DFT results

Q: What does r²SCAN give for a (11-20)-oriented NiAs-type BiNi surface (4.1 Å film)?
A: The density of electronic states g(E) within roughly 0.4 eV on either side of the Fermi level is 0.517 states/eV per atom.

Q: What does r²SCAN give for C₃NbTa₂ [P-3m1, no. 164]?
A: The density of electronic states g(E) within roughly 0.4 eV on either side of the Fermi level is 0.308 states/eV per atom.

Task: estimate the TPSS result for C₅Hf₂Ta₃ [R-3m, no. 166].
Answer: density of electronic states g(E) within roughly 0.4 eV on either side of the Fermi level 0.267 states/eV per atom

Q: What does PBE give for C₂GeSi₃ [Cm, no. 8] (remark: doubtful)?
A: The density of electronic states g(E) within roughly 0.4 eV on either side of the Fermi level is 0.155 states/eV per atom.

Q: What does PBEsol give for a Zn-for-Co substitution (Zn_Co) in Al₃Co [P4/mmm, no. 123] (1 in 8)?
A: The density of electronic states g(E) within roughly 0.4 eV on either side of the Fermi level is 0.481 states/eV per atom.

Q: What does RPBE give for a neutral Si vacancy in Li2CdSiGe2 [R3m] (24-atom cell)?
A: The density of electronic states g(E) within roughly 0.4 eV on either side of the Fermi level is 0.231 states/eV per atom.

Task: estimate the PBE+D3(BJ) result for a neutral S-on-Te antisite in HfSTe [P3m1] (27-atom cell).
Answer: density of electronic states g(E) within roughly 0.4 eV on either side of the Fermi level 0.187 states/eV per atom

Q: What does r²SCAN+SOC give for In substituting for Au in Au2CuSn3 [R-3c] (12.5% In)?
A: The density of electronic states g(E) within roughly 0.4 eV on either side of the Fermi level is 0.344 states/eV per atom.

Task: estimate the PBEsol result for HfSi₈TiV₂ [Cm, no. 8].
Answer: density of electronic states g(E) within roughly 0.4 eV on either side of the Fermi level 0.514 states/eV per atom

Q: What does PBE give for Si₄Ti₃Zr [Pm, no. 6]?
A: The density of electronic states g(E) within roughly 0.4 eV on either side of the Fermi level is 0.383 states/eV per atom.

Task: estimate the SCAN result for Bi₂S₂SeSn [Immm, no. 71].
Answer: density of electronic states g(E) within roughly 0.4 eV on either side of the Fermi level 0.446 states/eV per atom

Task: estimate the SCAN result for Sb substituting for Se (site 2 of 3) in SnPt2Se6 [P-3m1] (4.17% Sb).
Answer: density of electronic states g(E) within roughly 0.4 eV on either side of the Fermi level 0.184 states/eV per atom